When the (11-20) surface of RuIr3 [R-3m] (4.0 Å film) is calculated with r²SCAN, the E_surf is 3.03 J/m2.
We ran MACE-MPA-0 (machine-learned potential) on KNaLa2Sn4O12 [I4/mmm] and found that its atomic volume is 13.7 Å3/atom.